## orthorhombic CuB3As2S2 (Pmn21)
HSE06 results
calculated minimum direct band gap: 0.58 eV

## orthorhombic Th2(CN2)N2 (Fmmm)
r²SCAN+rVV10 results
average volume per atom: 15.5 A^3/atom

## monoclinic Hg2InTaO6 (P21/c)
HSE06 results
average volume per atom: 12.6 A^3/atom

## monoclinic Li3Ni2RuO6 (C2/m)
r²SCAN+U results
average volume per atom: 9.1 A^3/atom

## Li2YRh3O8 (R-3m)
r2SCAN results
crystallographic density Dx: 5.39 g cm⁻³
energy above the convex hull of competing phases: 63 meV atom⁻¹
cohesive energy: 5.01 eV/atom
N(EF): 0.32 per eV per atom

## rhombohedral Li3Mn2Nb3O12 (R3)
r2SCAN results
average volume per atom: 10.4 A^3/atom

## cubic SrAcTi2O6 (Fm-3m)
r²SCAN+U results
average volume per atom: 12.4 A^3/atom

## orthorhombic Cu2CdSe6 (Pmn21), spin-unpolarized
r2SCAN results
crystallographic density Dx: 6.12 g cm⁻³
cohesive energy: 2.88 eV/atom
N(EF): 0.38 per eV per atom

## trigonal CuB9N9I (P3)
r²SCAN+rVV10 results
crystallographic density Dx: 3.12 g cm⁻³
energy above the convex hull of competing phases: 18 meV atom⁻¹
cohesive energy: 6.54 eV/atom

## trigonal Na2ZrBr6 (P-31m)
r2SCAN results
average volume per atom: 30.3 A^3/atom

## LiFeRhGe (F-43m)
the learned potential PET-OMATPES, at its own relaxed structure and not DFT's results
MLIP-relaxed volume: 13.04 A^3/atom
ML-potential energy of formation for structures optimised with the same potential: -0.376 eV/atom
MLIP energy above competing phases (MLIP-relaxed structures): 82 meV atom⁻¹

## CmPt (Pm-3m)
r2SCAN results
crystallographic density Dx: 16.54 g cm⁻³
energy above the convex hull of competing phases: 111 meV atom⁻¹
cohesive energy: 5.85 eV/atom
N(EF): 0.57 per eV per atom

## Li3LaAs2 (P-3m1)
PBE results
crystallographic density Dx: 4.44 g cm⁻³
energy above the convex hull of competing phases: -26 meV atom⁻¹
cohesive energy: 3.53 eV/atom

## monoclinic Bi2TcO5 (C2/m)
r2SCAN results
maximum local magnetic moment: 1.20 μB
volume magnetization μ0M: 0.00 T
FM stabilisation energy against the most favourable competing order: -199 meV per magnetic atom

## hexagonal Gd2ScH3S3 (P-62m)
r2SCAN results
elastic shear modulus: 74 GPa
modulus of elasticity in tension: 177 GPa

## monoclinic NbF5 (C2/m)
r2SCAN results
net spin moment: 0.00 μB per atom